Computed values

r2SCAN+rVV10 gives the removal of one surface atom as InH(g) on clean InP(110) surface after uptake of 4.1 H atoms/nm² (simulation cell with a 1.47 nm² cross-section parallel to the surface) (remark: not checked against measurements; an upper bound) a removal energy at the easiest site found, with any ligands taken from the surface of 4.16 eV. rev-vdW-DF2//r2SCAN+rVV10 predicts that the removal of one surface atom as ZrF4(g) on restructured pre-fluorinated monoclinic ZrO2(-111) carrying F, following adsorption of 4.5 HF molecules per nm² (simulation cell with a 1.33 nm² cross-section parallel to the surface) (remark: not checked against measurements; a rebuilt layer, which a real surface needn't reach; an upper bound) has a removal energy at the easiest site found, with any ligands taken from the surface of 2.03 eV. RPBE//r2SCAN+rVV10 predicts that the removal of one surface atom as GeBr4(g) on Si0.5Ge0.5(100)-(2×1), with one H on each dimer atom, after replacing 4.9 H per nm² by Br (simulation cell with a 1.23 nm² cross-section parallel to the surface) (remark: not checked against measurements; an upper bound; one random arrangement of the alloy) has a removal energy at the easiest site found, with any ligands taken from the surface of 5.09 eV. rev-vdW-DF2//r2SCAN+rVV10 predicts that the removal of one surface atom as SiI(g) on I-exchanged Si(111):H (one H per top Si atom) with 7.8 H per nm² converted to I (simulation cell with a 1.15 nm² cross-section parallel to the surface) (remark: not checked against measurements; an upper bound) has a removal energy at the easiest site found, with any ligands taken from the surface of 5.17 eV. rev-vdW-DF2//r2SCAN+rVV10 gives the removal of one surface atom as H2O(g) on hydroxylated α-Al2O3(0001) (15.3 nm⁻² bridging OH) with 5.8 nm⁻² adsorbed HCl (simulation cell with a 1.37 nm² cross-section parallel to the surface) (remark: not checked against measurements; an upper bound) a removal energy at the easiest site found, with any ligands taken from the surface of 1.35 eV. rev-vdW-DF2//r2SCAN+rVV10 predicts that the removal of one surface atom as AlF3(g) on AlN(10-10), initially unterminated, after 3.2 N/nm² were exchanged for 3 F each (simulation cell with a 0.93 nm² cross-section parallel to the surface) (remark: not checked against measurements; an upper bound) has a removal energy at the easiest site found, with any ligands taken from the surface of 6.07 eV. r2SCAN+rVV10 gives the removal of one surface atom as RuCl(g) on initially bare RuO2(110), after replacing 3.4 O per nm² by 2 Cl each (1.18 nm² cell) (remark: not checked against measurements; an upper bound; its electronic state is in doubt) a removal energy at the easiest site found, with any ligands taken from the surface of 7.74 eV. r2SCAN+rVV10 gives the removal of one surface atom as WCl5(g) on Cl-adsorbed W(110) (θ = 7.1 Cl/nm², initially adsorbate-free surface) (simulation cell with a 0.85 nm² cross-section parallel to the surface) (remark: not checked against measurements; an upper bound) a removal energy at the easiest site found, with any ligands taken from the surface of 11.07 eV. r2SCAN+rVV10 predicts that the removal of one surface atom as SiI4(g) on initially bare NiSi(010), in the setting Pnma, whose b is the shortest axis, after adsorbing 10.6 I per nm² (1.13 nm² cell) (remark: not checked against measurements; a rebuilt layer, which a real surface needn't reach; an upper bound; the starting surface has a lower form) has a removal energy at the easiest site found, with any ligands taken from the surface of 1.41 eV. RPBE//r2SCAN+rVV10 gives the removal of one surface atom as MgF2(g) on MgO(100), initially unterminated, after 0.7 O/nm² were exchanged for 2 F each (simulation cell with a 1.41 nm² cross-section parallel to the surface) (remark: not checked against measurements; an upper bound) a removal energy at the easiest site found, with any ligands taken from the surface of 5.25 eV. RPBE//r2SCAN+rVV10 predicts that the removal of one surface atom as NO(g) on clean TiN(100) surface after uptake of 22.4 O atoms/nm² (simulation cell with a 0.71 nm² cross-section parallel to the surface) (remark: not checked against measurements; a rebuilt layer, which a real surface needn't reach; an upper bound; the slab may be too thin) has a removal energy at the easiest site found, with any ligands taken from the surface of 4.52 eV. RPBE//r2SCAN+rVV10 gives the removal of one surface atom as TiF4(g) on rearranged form of fluorinated rutile TiO2(110), with terminal F and bridging F, after adsorbing 3.5 HF per nm² (1.15 nm² cell) (remark: not checked against measurements; a rebuilt layer, which a real surface needn't reach; an upper bound; sensitive to the slab's thickness) a removal energy at the easiest site found, with any ligands taken from the surface of 0.10 eV. rev-vdW-DF2//r2SCAN+rVV10 gives the removal of one surface atom as AlBr3(g) on initially bare Al(111), after adsorbing 4.8 Br per nm² (0.83 nm² cell) (remark: not checked against measurements; a rebuilt layer, which a real surface needn't reach; an upper bound) a removal energy at the easiest site found, with any ligands taken from the surface of 1.33 eV. r2SCAN+rVV10 gives the removal of one surface atom as CuO(g) on initially bare Cu(111), after adsorbing 1.5 O per nm² (0.66 nm² cell) (remark: not checked against measurements; an upper bound) a removal energy at the easiest site found, with any ligands taken from the surface of 6.44 eV. RPBE//r2SCAN+rVV10 predicts that the removal of one surface atom as H2O(g) on restructured clean m-HfO2(001) after adsorption of 8.5 HCl molecules per nm² (simulation cell with a 1.05 nm² cross-section parallel to the surface) (remark: not checked against measurements; a rebuilt layer, which a real surface needn't reach; an upper bound) has a removal energy at the easiest site found, with any ligands taken from the surface of 1.47 eV. r2SCAN+rVV10 predicts that the removal of one surface atom as MoOCl4(g) on (2×1) O/Mo(110) surface (1/2 ML O in 3-fold hollows) with an additional 14.3 adsorbed Cl per nm² (simulation cell with a 1.12 nm² cross-section parallel to the surface) (remark: not checked against measurements; a rebuilt layer, which a real surface needn't reach; an upper bound) has a removal energy at the easiest site found, with any ligands taken from the surface of 2.25 eV. rev-vdW-DF2//r2SCAN+rVV10 predicts that the removal of one surface atom as IrCl3(g) on Cl-adsorbed Ir(111) (θ = 11.8 Cl/nm², initially adsorbate-free surface) (simulation cell with a 0.76 nm² cross-section parallel to the surface) (remark: not checked against measurements; a rebuilt layer, which a real surface needn't reach; an upper bound) has a removal energy at the easiest site found, with any ligands taken from the surface of 2.88 eV. RPBE//r2SCAN+rVV10 predicts that the removal of one surface atom as ZnF2(g) on initially clean amorphous InGaZnO4 with 6.0 O atoms per nm² each replaced by 2 F (simulation cell with a 1.16 nm² cross-section parallel to the surface) (remark: not checked against measurements; an upper bound; one patch of a glass that a learned potential made) has a removal energy at the easiest site found, with any ligands taken from the surface of 1.92 eV. RPBE//r2SCAN+rVV10 predicts that the removal of one surface atom as H2O(g) on (111)-oriented bixbyite In2O3 hydroxylated to 3.4 bridging OH per nm² and then covered with 4.5 adsorbed HCl per nm² (simulation cell with a 1.78 nm² cross-section parallel to the surface) (remark: not checked against measurements; a rebuilt layer, which a real surface needn't reach; an upper bound) has a removal energy at the easiest site found, with any ligands taken from the surface of 0.20 eV. rev-vdW-DF2//r2SCAN+rVV10 gives the removal of one surface atom as SiCl4(g) on α-quartz SiO2(0001) slab with 7.0 HCl adsorbed per nm² of its initially bare, Si–O–Si-bridged face (simulation cell with a 1.44 nm² cross-section parallel to the surface) (remark: not checked against measurements; a rebuilt layer, which a real surface needn't reach; an upper bound) a removal energy at the easiest site found, with any ligands taken from the surface of 2.53 eV. RPBE//r2SCAN+rVV10 gives the removal of one surface atom as ZnF2(g) on rearranged, fluorinated (10-10) surface of wurtzite ZnO with fluorine on it, after adsorbing 0.7 molecules of HF per square nanometer (simulation cell with a 1.34 nm² cross-section parallel to the surface) (remark: not checked against measurements; a rebuilt layer, which a real surface needn't reach; an upper bound) a removal energy at the easiest site found, with any ligands taken from the surface of 2.07 eV. r2SCAN+rVV10 predicts that the removal of one surface atom as CH2(g) on initially bare diamond(100), with symmetric dimers (2×1), after adsorbing 11.9 H per nm² (1.01 nm² cell) (remark: not checked against measurements; an upper bound; r2SCAN+rVV10's magnetism here may be an artefact) has a removal energy at the easiest site found, with any ligands taken from the surface of 9.91 eV. RPBE//r2SCAN+rVV10 predicts that the removal of one surface atom as RuCl4(g) on clean RuAl(110) surface after uptake of 12.0 Cl atoms/nm² (simulation cell with a 1.00 nm² cross-section parallel to the surface) (remark: not checked against measurements; a rebuilt layer, which a real surface needn't reach; an upper bound; r2SCAN+rVV10's magnetism here may be an artefact) has a removal energy at the easiest site found, with any ligands taken from the surface of 3.39 eV. rev-vdW-DF2//r2SCAN+rVV10 gives the removal of one surface atom as GaCl3(g) on initially clean GaN(10-10) with 6.1 adsorbed HCl molecules per nm² (simulation cell with a 0.99 nm² cross-section parallel to the surface) (remark: not checked against measurements; an upper bound) a removal energy at the easiest site found, with any ligands taken from the surface of 5.60 eV. RPBE//r2SCAN+rVV10 predicts that the removal of one surface atom as RuF5(g) on F-adsorbed Ru(0001) (θ = 23.8 F/nm², initially adsorbate-free surface) (simulation cell with a 0.76 nm² cross-section parallel to the surface) (remark: not checked against measurements; a rebuilt layer, which a real surface needn't reach; an upper bound) has a removal energy at the easiest site found, with any ligands taken from the surface of -0.06 eV. HSE06//r2SCAN+rVV10 gives the removal of one surface atom as SiCl(g) on 4H-SiC(0001) surface with one OH on every topmost Si atom, after substitution of Cl for 1.0 OH per nm² (simulation cell with a 0.98 nm² cross-section parallel to the surface) (remark: not checked against measurements; an upper bound; on the hexagonally stacked one of this polytype's two terraces; the starting surface has a lower form) a removal energy at the easiest site found, with any ligands taken from the surface of 9.10 eV. HSE06//r2SCAN+rVV10 predicts that the removal of one surface atom as GaF3(g) on rearranged form of fluorinated β-Ga2O3(010), with terminal F and bridging F, after replacing 1.5 O per nm² by 2 F each (1.37 nm² cell) (remark: not checked against measurements; an upper bound) has a removal energy at the easiest site found, with any ligands taken from the surface of 2.42 eV. rev-vdW-DF2//r2SCAN+rVV10 predicts that the removal of one surface atom as H2O(g) on hydroxylated rutile SnO2(110), with 4.7 terminal OH and 4.7 bridging OH per nm², after adsorbing 1.6 HCl per nm² (1.29 nm² cell) (remark: not checked against measurements; an upper bound; sensitive to the slab's thickness) has a removal energy at the easiest site found, with any ligands taken from the surface of 0.89 eV. rev-vdW-DF2//r2SCAN+rVV10 predicts that the removal of one surface atom as NiBr2(g) on initially bare NiAl(110), after adsorbing 17.3 Br per nm² (0.92 nm² cell) (remark: not checked against measurements; a rebuilt layer, which a real surface needn't reach; an upper bound) has a removal energy at the easiest site found, with any ligands taken from the surface of 2.77 eV. RPBE//r2SCAN+rVV10 predicts that the removal of one surface atom as GeF(g) on Ge(100)-p(2×2) + 1.6 F/nm², adsorbed on the bare buckled-dimer surface (simulation cell with a 1.28 nm² cross-section parallel to the surface) (remark: not checked against measurements; an upper bound) has a removal energy at the easiest site found, with any ligands taken from the surface of 3.18 eV.